{"compound": "hydroxylated monoclinic HfO₂(-111) surface (2.3 terminal OH/nm², 2.3 bridging OH/nm²)", "system": "O atom (in C4H10O3P; bonded to P, and to Hf of the surface; one of 2 alike) of reacted BuPO3H2 (split into C4H10O3P (on Hf) and H (on O)), 0.76 nm⁻² coverage", "method": "r2SCAN+rVV10", "remark": "other products may be lower", "O-P bond distance [Å]": 1.52, "distance from adsorbate O to the bonded surface Hf atom [Å]": 2.14, "height z (z = 0 at the top heavy atom of the adsorbate-free surface) [Å]": 0.3}
{"compound": "zirconium carbide", "space_group": "Fm-3m", "system": "(211) face, 15.4 Å slab, relaxed in the 1×1 cell, a cut that shares one atomic plane's atoms between the two sides, with C outermost on one side and Zr on the other, on the side cut with Zr outermost, for the outermost Zr atom", "method": "DFT-r2SCAN", "remark": "may depend on the slab's thickness; a molecule has left the face, so the crystal has begun to decompose; r2SCAN probably overstates the clean faces' magnetism", "outward displacement from the ideal bulk position [Å]": -0.17, "lateral atomic relaxation from the bulk-truncated position [Å]": 0.07, "net Bader charge [e]": 1.37, "d_min(Zr-C) [Å]": 2.205, "on-site magnetic moment m [μB]": 0.24}
{"compound": "GaAs:Ge (F-43m, N_Ge = 3.4×10²⁰ cm⁻³, 1.56% of Ga sites)", "system": "non-SOC calculation, ordered array of neutral impurities, host at its undoped r2SCAN lattice constants", "method": "LAK on r2SCAN geometries", "remark": "not checked against measurements", "electron Fermi energy (EF − Ec) from the unperturbed host band structure at the same carrier concentration [eV]": 0.479, "electronic density of states at EF from the undoped band structure, rigidly filled with the same number of conduction electrons [per eV per cm³]": 2.5e+21}
{"compound": "gas-phase reaction Hf(CH3O)3Cp + Si(NH2)4 → Hf(CH3O)3(NH2) + Si(NH2)3(cyclo[CHCHCHCHCH])", "system": "second reactant: a molecular model of an amino group; surface modeled: silicon nitride", "method": "transition-state theory with Eckart tunneling on PW6B95-D3(BJ)//ωB97X-D3(BJ)", "remark": "not checked against measurements; another of the model's groups binds in the highest saddle, which may lie too low", "log10 rate constant (cm3 molecule-1 s-1, 100 °C, high-P limit)": -29.7, "log10 rate constant (cm3 molecule-1 s-1, 200 °C, high-P limit)": -27.0, "log10 rate constant (cm3 molecule-1 s-1, 300 °C, high-P limit)": -25.2, "log10 rate constant (cm3 molecule-1 s-1, 400 °C, high-P limit)": -23.9}
{"compound": "gaseous SiClBr3", "system": "name: tribromochlorosilane", "method": "binary-encounter-Bethe (BEB) theory on Hartree-Fock orbitals with an ωB97M-V threshold", "remark": "not checked against measurements", "Maxwellian electron-impact ionization rate coefficient at Te = 2 eV [m³/s]": 3.1e-16, "Maxwellian electron-impact ionization rate coefficient at Te = 3 eV [m³/s]": 3.1e-15, "Maxwellian electron-impact ionization rate coefficient at Te = 5 eV [m³/s]": 2.2e-14, "Maxwellian electron-impact ionization rate coefficient at Te = 10 eV [m³/s]": 1.2e-13}
{"compound": "indium phosphide", "system": "complex formed by an In vacancy and a P vacancy, charge +1, spin 1/2, about Cs symmetry, nucleus: P with 4 In at 2.56 Å, 4.09 Å from the atom with the most spin, mean of 2 alike", "method": "r2SCAN on HSE06 geometries", "remark": "the isotropic part lacks core polarization", "³¹P Fermi contact hyperfine constant [MHz]": 33.0, "³¹P anisotropic hyperfine coupling constant b (A∥ = a + 2b) [MHz]": 17.3}
{"compound": "surface step NH₂* + O* → NH* + OH* on the (110) face of molybdenum", "method": "harmonic transition-state theory on r2SCAN+rVV10//rev-vdW-DF2", "remark": "the same calculation in rev-vdW-DF2 missed its lab check on barriers", "log10(kf/s⁻¹) at 200 °C, per site at unit coverages": 3.7, "log10(kf/s⁻¹) at 300 °C, per site at unit coverages": 5.3, "log10(kf/s⁻¹) at 400 °C, per site at unit coverages": 6.4, "log10(k_rev/s⁻¹) at 300 °C, per site at unit coverages": 6.2}
{"compound": "tungsten carbide", "space_group": "P-6m2", "system": "isolated 0.73 nm thick (11-20) slab, 5 atomic layers thick, [0001] transport direction, T = 300 K", "method": "DFT-r2SCAN", "remark": "not checked against measurements; magnetic here, unlike the bulk, perhaps spuriously; functionals differ widely on its moments", "conductance per unit width in the ballistic limit (Fermi energy shifted by -0.2 eV) [G₀/nm]": 5.53, "conductance per unit width in the ballistic limit (Fermi energy shifted by -0.1 eV) [G₀/nm]": 5.35, "conductance per unit width in the ballistic limit (Fermi energy shifted by +0.1 eV) [G₀/nm]": 5.52, "conductance per unit width in the ballistic limit (Fermi energy shifted by +0.2 eV) [G₀/nm]": 5.96}
{"compound": "gas-phase dissociative electron attachment e⁻ + OsCp → Os + Cp⁻", "method": "B2GP-PLYP-D3(BJ)//ωB97X-D3(BJ)", "remark": "not checked against measurements; a structure keeps a stray imaginary mode", "0 K thermochemical limit for the reaction [eV]": 1.78}
{"compound": "Ru(0001), with a quarter layer of O in hcp hollows (2×2)", "system": "N atom (bonded to 2 C, and to Ru of the surface) of intact adsorbed pyridine, coverage 0.99 per nm²", "method": "PBEsol ΔSCF on r2SCAN+rVV10 geometries", "remark": "its lab check passed, but had no case like this", "N 1s core-electron binding energy (CEBE) from EF on a scale anchored to one measured line [eV]": 399.31}
{"compound": "gas-phase dissociative electron attachment e⁻ + Ru(allyl)2(CO)2 → Ru(allyl)(CO)2 + allyl⁻", "method": "ωB97M-V//ωB97X-D3(BJ)", "remark": "not checked against measurements", "0 K thermochemical limit for the reaction [eV]": 1.91}
{"compound": "HfCl₄ on GaN(0001) where there are three F to every four outermost Ga atoms", "system": "non-dissociative adsorption, θ = 0.95 nm⁻²", "method": "r2SCAN+rVV10", "remark": "the slab has an unscreened polarization field; a bond of the surface opens", "adsorbate net charge from Bader analysis [e]": 0.28, "shift in the local vacuum level above the surface upon adsorption [eV]": 0.05}